{"formula": "clean Si(001)-2×1", "case": "band of the rock of GeH2 bonded to Ge and Si (mixed with the rock of GeH2 bonded to Ge; motion of the slab's own bonds; one mode per cell) at the reacting site after the step Ge2H6(g) → Ge2H5* + H* (at neighbouring atoms of two dimers in one row (bare Si and bare Si)), 2.4 nm² cell", "xc": "rev-vdW-DF2", "remark": "not checked against measurements; the product may have lower forms; less sure, as it couples to atoms that were held", "infrared intensity (per cell, field normal to the surface) [km/mol]": 0.0}
{"formula": "amorphous SiO2 with 4.1 OH/nm²", "case": "band of the O-H stretch of weakly hydrogen-bonded OH bonded to Si (one mode per cell), supercell cross-section 1.5 nm²", "xc": "DFT (PBEsol)", "remark": "not checked against measurements; one small patch, and a learned potential made the glass", "infrared intensity (per cell, field normal to the surface) [km/mol]": 8.3}